CsRbPdSe<sub>2</sub> in Imm2, #44, (1 0 0) surface, film thickness 3.8 Å by GGA-PBEsol -> surface energy 0.53 J/m2